First-principles data

Ca2NCl [R-3m] by DFT (r2SCAN) → density 2.84 g/cm³, energy above competing phases -135 meV/atom, cohesive energy 4.39 eV/atom
LuGaSeS [R3m] by DFT (r2SCAN) → density 6.05 g/cm³, energy above competing phases 168 meV/atom, cohesive energy 4.57 eV/atom
K2S [Pnma] by r2SCAN+rVV10 → density 2.05 g/cm³, energy above competing phases 7 meV/atom, cohesive energy 2.90 eV/atom; vs lab value: K2S (Fm-3m): cohesive energy 2.89 eV per atom (heats of formation); K2S (fluorite, Fm-3m): density 1.8 g/cm³ (X-ray)
NbS2Br2 [C2/m] by optB86b-vdW → density 4.35 g/cm³, energy above competing phases -42 meV/atom